Computed values

| Crystal | System | Functional | Remark | Result |
|---|---|---|---|---|
| F-terminated m-HfO2(-111) (18.3 F nm⁻²) | reaction Hf* + 4 F* + 2 CH3SH(g) → Hf vacancy + HfF2(SCH3)2(g) + 2 HF(g) at a top Hf atom (originally bonded to 6 F; already out on the surface, 6.3 Å from its lattice site), in a rebuilt form of the surface, 1.31 nm² cell | rev-vdW-DF2//r2SCAN+rVV10 | r2SCAN+rVV10 missed its lab check on which materials etch; the surface has many rebuilt forms, and lower ones may exist; the surface is metastable, as it has a lower form | ΔE_rxn per atom removed (overall reaction) 3.86 eV |
| GaAs (gallium(III) arsenide) | H in an interstitial position paired with antisite As on the Ga sublattice, charge 0, spin 1/2, about C3v symmetry, nucleus: As with 3 Ga at 2.43 Å, 4.06 Å from the atom with the most spin | r2SCAN on HSE06 geometries | this charge is never the stable one; the isotropic part lacks core polarization; in a test radical the isotropic part was over 25% off the all-electron value | isotropic part of the ⁷⁵As hyperfine interaction 132 MHz; ⁷⁵As anisotropic hyperfine constant b (A∥ = a + 2b) 22.0 MHz |
| the gas-phase dissociative ionization e⁻ + SbCl3(thf) → SbCl2(thf) + Cl⁺ + 2 e⁻ | thf: tetrahydrofuran | PBE0-D3(BJ)//ωB97X-D3(BJ) | not checked against measurements | thermochemical threshold E_th(0 K) 16.39 eV |
| InGaZnO4 (amorphous, surface OH: 6.9 nm⁻²) | band of the umbrella of CH3 bonded to Al (one mode per cell) at the reacting site after the step O-H* + O-AlMe2* → (O)2AlMe* + CH4 (earlier: AlMe3 monomer binds at O-H and loses Me as CH4), 1.2 nm² cell | rev-vdW-DF2 | not checked against measurements; one small patch, and a learned potential made the glass; the product may have lower forms | IR intensity per cell with the field normal to the surface 0.6 km/mol |